{"compound": "Ni16MnSn15O48", "space_group": "R3", "method": "r2SCAN+U", "remark": "the magnetic order is undecided", "net moment [μB per atom]": 0.04}
{"compound": "GdSbI6", "space_group": "C2", "method": "r2SCAN+rVV10", "volume [Å³ per atom]": 42.5}
{"compound": "MgBe2P2", "space_group": "P-3m1", "method": "r2SCAN+rVV10", "bulk modulus [GPa]": 95}
{"compound": "Rb3OCl", "space_group": "Pnma", "method": "r2SCAN+rVV10", "calculated band gap [eV]": 0.97}
{"compound": "LaMo5O8", "space_group": "P2_1/c", "method": "HSE06", "calculated band gap [eV]": 0.25}
{"compound": "Pd15VSe32", "space_group": "P-1", "method": "r²SCAN", "shear modulus [GPa]": 31, "Young's modulus [GPa]": 77}
{"compound": "Ba6Sc2Ga4O15", "space_group": "Cc", "method": "a fit to the RPA's screening (on r2SCAN's bands)", "inverse range of the screening [Å⁻¹]": 1.37}
{"compound": "Hf2O", "space_group": "Pnnm", "method": "r²SCAN", "volume [Å³ per atom]": 15.2}
{"compound": "MnFe14Al(2 0 1)", "space_group": "Cmmm", "method": "r²SCAN", "surface energy [J/m²]": 2.42}
{"compound": "Sc2GeO5", "space_group": "C2/c", "method": "r²SCAN", "shear modulus [GPa]": 82, "Young's modulus [GPa]": 215}
{"compound": "Hf6Co23", "space_group": "Fm-3m", "method": "r2SCAN+rVV10", "energy of formation [eV per atom]": -0.21}
{"compound": "Ti4N5(0 0 1)", "space_group": "I4/m", "method": "r²SCAN", "remark": "on (001), with the saddle 0.51 eV below the gas", "barrier to splitting gaseous H2O in r2SCAN [eV]": 0.00}